DFT results

According to r2SCAN+rVV10, hexagonal lanthanum tribromide has a La root mean square displacement (1D RMSD) at 0 K of 0.038 Å and a Br root mean square displacement (1D RMSD) at 0 K of 0.047 Å.

At the r2SCAN+rVV10 level, AsP2Sb (No. 8) shows a Sb root mean square displacement (1D RMSD) at 0 K of 0.042 Å, an As root mean square displacement (1D RMSD) at 0 K of 0.046 Å and a P root mean square displacement (1D RMSD) at 0 K of 0.054 Å.

At the r2SCAN level, As2Mg4O (No. 139) shows a Mg root mean square displacement (1D RMSD) at 0 K of 0.061 Å, an As root mean square displacement (1D RMSD) at 0 K of 0.041 Å and an O root mean square displacement (1D RMSD) at 0 K of 0.062 Å.

According to r2SCAN+rVV10, AsHgInSe (No. 160) has a Hg root mean square displacement (1D RMSD) at 0 K of 0.049 Å, an In root mean square displacement (1D RMSD) at 0 K of 0.044 Å, an As root mean square displacement (1D RMSD) at 0 K of 0.044 Å and a Se root mean square displacement (1D RMSD) at 0 K of 0.046 Å.

According to r2SCAN, AsHoS (No. 62) has a Ho root mean square displacement (1D RMSD) at 0 K of 0.032 Å, an As root mean square displacement (1D RMSD) at 0 K of 0.040 Å and a S root mean square displacement (1D RMSD) at 0 K of 0.047 Å.

According to r2SCAN, SrPd3O4 (Pm-3n) has a Sr root mean square displacement (1D RMSD) at 0 K of 0.036 Å, a Pd root mean square displacement (1D RMSD) at 0 K of 0.032 Å and an O root mean square displacement (1D RMSD) at 0 K of 0.052 Å.

At the r2SCAN+rVV10 level, Cl6Cs2IrRb (No. 225) shows a Cs root mean square displacement (1D RMSD) at 0 K of 0.057 Å, a Rb root mean square displacement (1D RMSD) at 0 K of 0.048 Å, an Ir root mean square displacement (1D RMSD) at 0 K of 0.035 Å and a Cl root mean square displacement (1D RMSD) at 0 K of 0.076 Å.

According to r2SCAN+rVV10, Cd3Te4Zn (No. 215) has a Cd root mean square displacement (1D RMSD) at 0 K of 0.048 Å, a Zn root mean square displacement (1D RMSD) at 0 K of 0.052 Å and a Te root mean square displacement (1D RMSD) at 0 K of 0.042 Å.

At the r2SCAN level, Ag2Y (No. 139) shows an Y root mean square displacement (1D RMSD) at 0 K of 0.040 Å and an Ag root mean square displacement (1D RMSD) at 0 K of 0.044 Å.

At the r2SCAN level, AgO6Y3 (No. 2) shows an Ag root mean square displacement (1D RMSD) at 0 K of 0.032 Å, an Y root mean square displacement (1D RMSD) at 0 K of 0.036 Å and an O root mean square displacement (1D RMSD) at 0 K of 0.055 Å.

According to r2SCAN, BiCuO3 (No. 14) has a Bi root mean square displacement (1D RMSD) at 0 K of 0.033 Å, a Cu root mean square displacement (1D RMSD) at 0 K of 0.039 Å and an O root mean square displacement (1D RMSD) at 0 K of 0.059 Å.

At the r2SCAN level, HfO6Sr4 (No. 167) shows a Sr root mean square displacement (1D RMSD) at 0 K of 0.041 Å, a Hf root mean square displacement (1D RMSD) at 0 K of 0.028 Å and an O root mean square displacement (1D RMSD) at 0 K of 0.060 Å.

At the r2SCAN+rVV10 level, BaS2Sr (No. 129) shows a Ba root mean square displacement (1D RMSD) at 0 K of 0.038 Å, a Sr root mean square displacement (1D RMSD) at 0 K of 0.044 Å and a S root mean square displacement (1D RMSD) at 0 K of 0.056 Å.

According to r2SCAN, CrN4Zn3 (No. 31) has a Zn root mean square displacement (1D RMSD) at 0 K of 0.042 Å, a Cr root mean square displacement (1D RMSD) at 0 K of 0.034 Å and a N root mean square displacement (1D RMSD) at 0 K of 0.052 Å.

According to r2SCAN, OS2Tb2 (No. 14) has a Tb root mean square displacement (1D RMSD) at 0 K of 0.032 Å, an O root mean square displacement (1D RMSD) at 0 K of 0.053 Å and a S root mean square displacement (1D RMSD) at 0 K of 0.050 Å.

According to r2SCAN+rVV10, Ba3Bi2S4Te2 (No. 166) has a Ba root mean square displacement (1D RMSD) at 0 K of 0.039 Å, a Bi root mean square displacement (1D RMSD) at 0 K of 0.040 Å, a Te root mean square displacement (1D RMSD) at 0 K of 0.041 Å and a S root mean square displacement (1D RMSD) at 0 K of 0.058 Å.

According to r2SCAN+rVV10, AgMg2InSe4 (Cm) has an Ag root mean square displacement (1D RMSD) at 0 K of 0.060 Å, a Mg root mean square displacement (1D RMSD) at 0 K of 0.063 Å, an In root mean square displacement (1D RMSD) at 0 K of 0.045 Å and a Se root mean square displacement (1D RMSD) at 0 K of 0.048 Å.

At the r2SCAN+rVV10 level, CaGa2Te4 (No. 66) shows a Ca root mean square displacement (1D RMSD) at 0 K of 0.063 Å, a Ga root mean square displacement (1D RMSD) at 0 K of 0.046 Å and a Te root mean square displacement (1D RMSD) at 0 K of 0.041 Å.

At the r2SCAN level, In8IrLa2 (No. 123) shows a La root mean square displacement (1D RMSD) at 0 K of 0.034 Å, an Ir root mean square displacement (1D RMSD) at 0 K of 0.032 Å and an In root mean square displacement (1D RMSD) at 0 K of 0.042 Å.

At the r2SCAN+U level, F6Mn2Zn (No. 136) shows a Zn root mean square displacement (1D RMSD) at 0 K of 0.043 Å, a Mn root mean square displacement (1D RMSD) at 0 K of 0.045 Å and a F root mean square displacement (1D RMSD) at 0 K of 0.066 Å.

At the r2SCAN level, ClF3KSb (No. 61) shows a K root mean square displacement (1D RMSD) at 0 K of 0.066 Å, a Sb root mean square displacement (1D RMSD) at 0 K of 0.044 Å, a Cl root mean square displacement (1D RMSD) at 0 K of 0.069 Å and a F root mean square displacement (1D RMSD) at 0 K of 0.074 Å.

According to r2SCAN, Cr3Mg2MnS8 (No. 166) has a Mg root mean square displacement (1D RMSD) at 0 K of 0.057 Å, a Mn root mean square displacement (1D RMSD) at 0 K of 0.045 Å, a Cr root mean square displacement (1D RMSD) at 0 K of 0.042 Å and a S root mean square displacement (1D RMSD) at 0 K of 0.051 Å.

According to r2SCAN+U, AgCoF3 (No. 167) has an Ag root mean square displacement (1D RMSD) at 0 K of 0.049 Å, a Co root mean square displacement (1D RMSD) at 0 K of 0.042 Å and a F root mean square displacement (1D RMSD) at 0 K of 0.071 Å.

At the r2SCAN level, GePtS (No. 29) shows a Pt root mean square displacement (1D RMSD) at 0 K of 0.027 Å, a Ge root mean square displacement (1D RMSD) at 0 K of 0.035 Å and a S root mean square displacement (1D RMSD) at 0 K of 0.043 Å.